First-principles data

* 2H-MoSe₂, antimony dopant on a selenium site (Sb_Se): r2SCAN+rVV10 with HSE06 band edges (remark: this method missed its lab check) highest stable charge 0.00 e, lowest stable charge -1 e
* the reaction CCCC* → 2 C2* on Si-terminated tetragonal WSi2(112): optB88-vdW//rev-vdW-DF2 (remark: not checked against measurements) reaction energy (each species adsorbed separately) 0.88 eV
* GaN(0001), with three Cl for every four top Ga atoms, etch step *GaCl2 + *N + HF(g) + H2O(g) → *GaCl2-F + *N-H + H2O(g) (HF splitting its H-F bond over GaCl2 and N, with H2O as the proton's relay), 1.05 nm² surface cell: r2SCAN+rVV10 (remark: not checked against measurements; other bonds change too; the polar slab has an unscreened field) co-adsorption energy of both molecules before reaction (negative if bound) -1.72 eV
* gaseous BMe(PH3), name: methyl(phosphine)boron: PBE0-D3(BJ)//ωB97X-D3(BJ) (remark: not checked against measurements; a ground state's spin is unsure; a structure keeps a stray imaginary mode) adiabatic ionization energy (the cation is rearranged) 5.90 eV
* an adlayer of NO on Ru(0001), 1.02 nm² cell: r2SCAN+rVV10//rev-vdW-DF2 (remark: lies above a mixture of thinner and denser layers in rev-vdW-DF2) mean adsorption energy per adsorbate (negative if bound) (5.9 per nm²) -2.69 eV
* gas-phase dissociative ionization e⁻ + PH2(tBu) → PH(tBu) + H⁺ + 2 e⁻: ωB97M-V//ωB97X-D3(BJ) (remark: not checked against measurements) thermochemical threshold energy at 0 K 16.93 eV
* elementary step MoO₂(NH₂)Br* → MoO₂Br* + NH₂* on the Mo/N termination of β-Mo₂N(001): r2SCAN+rVV10//rev-vdW-DF2 (remark: the same calculation in rev-vdW-DF2 missed its lab check) activation barrier from the adsorbed reactant 0.94 eV
* ZrN (Fm3̄m, No. 225), N lattice sites left vacant at random, concentration 12% on the nitrogen sublattice, 5.8 per 100 sites overall: LDA on PBEsol geometries density of states at the Fermi level 0.36 states/(eV atom)
* β-Si₃N₄(0001) with 6.0 OH/nm² and 6.0 NH/nm², reaction Mo(CO)6 → Mo(CO)5* + CO, supercell area 1.50 nm², p_gas = 10 Pa: transition-state theory on rev-vdW-DF2//r2SCAN+rVV10 (remark: this method missed its lab check on sticking probabilities; the slab has a lower form) log10 of the net rate per site in s⁻¹, ignoring competing reactions (150 °C) -12.9, log10 of the net rate per site in s⁻¹, ignoring competing reactions (250 °C) -10.4, log10 of the net rate per site in s⁻¹, ignoring competing reactions (350 °C) -8.7, log10 of the net rate per site in s⁻¹, ignoring competing reactions (450 °C) -7.5
* the gas-phase dissociation RhH → Rh + H: CCSD(T)//ωB97X-D3(BJ) (remark: not checked against measurements; a ground state's spin is unsure; an atom's spin-orbit lowering may be too small) bond dissociation energy at 0 K 2.88 eV
* N-Ga3 dangling bond near the polar GaN/Si₃N₄ interfaces, 0.8 Å into the GaN from interface 2, the N face, (000-1), of GaN against Si3N4, total charge 0, reaction: N• + H2 → N-H + H: RPBE (remark: one path at one site in one model; the released atom ends up bonded, not free; not checked against measurements) reaction energy from separated reactants to separated products 0.05 eV
* subsurface interstitial O under the Al/Ni-terminated NiAl(110) surface, the most weakly bound atom of an adsorbed layer of 5.7 O atoms/nm² (4 per cell), with the others left on the surface, most stable site up to 2.15 Å deep: rev-vdW-DF2 vibrational frequency of O in the fixed host (lowest of three modes) 345 cm⁻¹, vibrational frequency of O in the fixed host (middle of three modes) 369 cm⁻¹, vibrational frequency of O in the fixed host (highest of three modes) 629 cm⁻¹
* amorphous oxide of In and Zn in the atomic ratio 5:1, O atom (bonded to 4 In; 3.22 Å from the defect) at interstitial H (charge -1; as H on metal; nearest metals In at 1.8 Å, In at 2.6 Å, In at 2.7 Å, In at 3.0 Å and In at 3.1 Å): DFT (r2SCAN) (remark: such values missed their lab check; a learned potential made the glass; usually not the lowest form at this charge) quadrupole coupling C_Q of ¹⁷O 2.19 MHz, field-gradient asymmetry η 0.89
* diamond cubic Si, pair made of substitutional antimony and a hydrogen interstitial (Sb_Si–Hᵢ), charge 0, C3v symmetry, local vibrational mode: the highest of 2, mainly a stretch of Si-H: RPBE at r2SCAN's lattice harmonic wavenumber (64-site cell, one k-point) 1603 cm-1
* RhAl (Pm-3m), antisite disorder, long-range order parameter 0.00, where 1 is ordered and 0 random: DFT-PBEsol (remark: the lattice partly rebuilt itself on relaxing; a cell changed shape, which a film might not allow; not fully relaxed) density 7.63 g/cm³, volume change from the perfect crystal with as many sites (uncertain by 0.5 points or more) 7.8 %
* nitrided SiO2 on 4H-SiC(11-20), N atom (bonded to 3 Si at 1.74 to 1.76 Å; 0.9 Å into the 4H-SiC from the interface) in a stack: PBEsol ΔSCF on HSE06 geometries (remark: atoms' shifts narrowly missed their lab check; one small model of the interface) core-level N 1s binding energy (from the valence band maximum of 4H-SiC, calibrated to one measured line) 396.75 eV